## Y2MgTe4 (space group P-6m2)
PBE results
formation energy from the elements: -1.02 eV/atom